DFT results

Formula, System, Method, Remark, Binding energy Eb of the iron 2p3/2 level with respect to the vacuum level on a scale anchored to one measured peak [eV]
gaseous pentacarbonyliron (Fe(CO)5), "Fe atom (bonded to 5 C), isolated molecule", PBEsol ΔSCF on r2SCAN+rVV10 geometries, "its calibration, in a metal, may not carry over; less sure for a transition metal in a compound", 716.07